{"formula": "β-Si₃N₄(0001), surface coverage 6.0 NH₂ nm⁻² and 6.0 NH nm⁻²", "case": "reaction N-H* + N-SiH(NMe2)2* → (N)2SiH(NMe2)* + HNMe2 (later ligand exchange; following N-H* + SiH(NMe2)3 → N-SiH(NMe2)2* + HNMe2; the grafted Si is bonded to one NH of the surface), 1.50 nm² cell", "xc": "r2SCAN+rVV10", "remark": "may be largely strain", "r(Si-N), bond formed, in the product geometry [Å]": 1.77}
{"formula": "methylated a-SiO₂ slab modeling SiOCH, bearing 2.8 Si-CH₃ groups and 1.4 OH groups per nm²", "case": "reaction OH* + BuNH2 → C4H10N* + H2O (BuNH2 = butylamine), 1.45 nm² cell", "xc": "r2SCAN+rVV10", "remark": "one patch of a glass that a learned potential made; the slab may have a lower form", "d_Si-N (new bond, product state) [Å]": 1.69}